r²SCAN ΔSCF on HSE06 geometries run on (111)Si/SiO2 structure, Si atom (bonded to 3 O at 1.62 to 1.65 Å and 1 Si at 2.33 Å; 1.5 Å from the defect's centre; 1.7 Å into the amorphous SiO2 from the interface) at an O vacancy (charge 0; 2.5 Å into the amorphous SiO2 from the interface) in a stack (remark: atoms' shifts narrowly missed their lab check; one small model of the interface; the frozen core made Si's shifts 12% too large in test molecules; includes this model's interface dipole) finished: Si 2p BE shift (zero at the mean line inside defect-free Si) = 2.74 eV